Simulation summary

HSE06 gives As on N's site next to interstitial N in wurtzite GaN [P63mc] (net spin 1 μB at charge 0 and 0 μB at charge -1) (remark: the pair isn't bound at some charges; such barriers missed their lab check, and real ones can be far lower) a classical activation energy for electron capture at charge 0, from the CC diagram of 0.00 eV, a Marcus electron-capture barrier, q = 0 of 0.01 eV and a Marcus activation energy for hole capture by the defect in charge state -1 of 2.24 eV.
HSE06 predicts that the Ga_As defect in cubic AsGa (charge-state-specific ground-state geometry) has a relaxation volume in charge state -2 with the Fermi level at the valence band maximum of 6.9 Å3, an Ω_rel for q = -2 with E_F at the conduction-band minimum of -30.6 Å3, a slope of defect formation energy vs. (001) biaxial tensile strain, charge state -2, Fermi level at VBM of -36 meV/% and a strain derivative of the defect formation energy under uniaxial tension along [110], charge state -2, Fermi level at the VBM of -18 meV/%.